First-principles data

[r2SCAN+rVV10] bare Cu(111), Cl atom (bonded to Al, and to Cu of the surface; Cl-Al 2.20 Å, Cl-surface Cu 2.60 Å) of intact adsorbed Al2Cl6, coverage 1.14 per nm² (remark: partly dissociated, with a bond stretched by over 18%; at best metastable, as a reacted form is lower): vertical offset Δz from the highest non-H atom of the pre-adsorption surface = 2.6 angstrom
[r2SCAN+rVV10] bare Al(111), F atom (bonded to C; F-C 1.34 Å; one of 2 alike) of intact adsorbed hexafluorobutadiene, coverage 0.91 per nm² (remark: at best metastable, as a reacted form is lower): vertical offset Δz from the highest non-H atom of the pre-adsorption surface = 3.6 angstrom